HfSe2I2 in C2/m
functional: vdW-DF-cx
remark: doubtful: it includes the strain energy of another functional's geometry
enthalpy of formation: -1.11 eV atom⁻¹

Ni2Sc3Zn in P4/mmm, no. 123
functional: r²SCAN
enthalpy of formation: -0.46 eV atom⁻¹

AlNaP2Se6 in C2, no. 5
functional: LDA
directional harmonic mean hole mass ⟨1/mh*⟩⁻¹: 1.076 mₑ

HfS3SeZr in Pm, no. 6
functional: DD-r2SCANH
computed E_gap: 1.73 eV

Li3Tl in Fm-3m, no. 225, at 4.5 GPa
functional: SCAN
density of electronic states g(E) within roughly 0.2 eV on either side of the Fermi level: 0.332 states/eV per atom
Fermi velocity averaged over the Fermi surface: 9.558 10⁵ m/s

Al2FeIr2PdTi2 in P-4m2, no. 115, +2% biaxial strain in the (001) plane, other dimensions held
functional: AM05
density of electronic states g(E) within roughly 0.2 eV on either side of the Fermi level: 0.540 states/eV per atom
spin polarization ratio near the Fermi energy: 38.44 %
maximum spin magnetic moment on a single atom: 0.877 μ_B

Al4As2PSb in P-42m, no. 111, +2.4% uniaxial strain along [110]
functional: AM05
computed Eg (direct): 0.495 eV

Cu3In2Ni in P-3m1, no. 164, +2.4% biaxial strain in the (10-10) plane, other dimensions held
functional: PBEsol
min. optical phonon freq. at Γ (imag. as negative): 60.38 cm^-1

GePbS3SeSn2 in Pm, no. 6
functional: PET-OMat-S (machine-learned potential)
highest Γ-point phonon frequency of the simulation cell: 228.6 cm^-1
ΔH_mix relative to Pb2Sn2S3Se (Pm) and Ge2Sn2S3Se (Pm): 12.78 meV/atom

C3MoNbTa in P4mm, no. 99
functional: PET-OMat-S (machine-learned potential)
min. optical phonon freq. at Γ (imag. as negative): -36.91 cm^-1

Co3Fe2Ge in P-3m1, no. 164, -1% uniaxial strain along [0001]
functional: MS-PBEl
density of electronic states g(E) within roughly 0.2 eV on either side of the Fermi level: 0.396 states/eV per atom
spin polarization ratio near the Fermi energy: -15.99 %
maximum spin magnetic moment on a single atom: 2.992 μ_B

MgScSe2 in R-3m
functional: vdW-DF3-opt2
remark: without LO-TO splitting
highest optical phonon frequency at Γ: 268 cm^-1

CoMnP4 in P2/m, no. 10, on the lattice of MnRuP4
functional: SevenNet-l3i5 (machine-learned potential)
min. optical phonon freq. at Γ (imag. as negative): 125.2 cm^-1

Cl6Li2Ti in R-3, no. 148
functional: SG4
computed E_gap: 2.24 eV

Cs2Rb2AuBr3 in Cmmm
functional: evGW@r2SCAN
computed E_gap: 6.24 eV

IST in I4/mmm, no. 139
functional: r2SCAN-L
mean atomic volume: 29.8 Å³ per atom

Al3La2Si in Pmm2, no. 25
functional: HSE06
min. optical phonon freq. at Γ (imag. as negative): 106.1 cm^-1

IrLiSnZr in F-43m, no. 216
functional: MS2
mean atomic volume: 16.6 Å³ per atom

silver aluminum telluride in I-42d, no. 122, +0.8% uniaxial strain along [110]
functional: r²SCAN
static dielectric constant ε0: 9.5

LaPdSb in F-43m, no. 216
functional: r²SCAN
enthalpy of formation: -1.25 eV atom⁻¹

Ni2Si2Zr in I4/mmm, no. 139
functional: RPA@r2SCAN
enthalpy of formation: -0.75 eV atom⁻¹

Cd3MgS2Te2 in Pm, no. 6
functional: PBEsol
computed Eg (direct): 0.578 eV

AlGa3P2Sb2 in C2, no. 5, -1% biaxial strain in the (100) plane
functional: LDA
mean atomic volume: 23.2 Å³ per atom

Cs2PdSe2 in Immm, no. 71
functional: MS1
CBM effective mass: 1.00 mₑ